{"formula": "SnMgO2", "sg": "#25", "xc": "HSE06@PBE", "calculated electronic band gap [eV]": 2.0}